Simulation summary

crystal & system & theory & remark & result \\
\hline
the aqueous cleavage of the Si-O bond of Si-OH at a bridgehead of the cage Si(OSiH2O)3SiH (a cluster model of SiO2) by water (helped by H3PO4) & 3 further explicit waters, etchant at 1 mol/L, an alternative to the lowest path found, associative path & ωB97M-V/SMD//B3LYP-D4 & this method missed its lab check & maximum Gibbs energy rise from the reactants or any minimum to a later transition state at 25 °C 84.3 kJ mol⁻¹ \\
OH-covered a-HfO2 (6.7 per nm²) & one impact of a neutral 25 eV Ar atom, normal incidence, impact parameters 1.81 Å to H (0.8 Å deep) and 1.95 Å to O (1.2 Å deep), slab at 0 K, depth measured from the topmost host atom, positive inward & r2SCAN molecular dynamics & the total energy wasn't well conserved; one trajectory, not a mean; a learned potential made the glass & PE gain (t = 176.4 fs) 6.66 eV; PE gain (t = 216.9 fs) 6.96 eV \\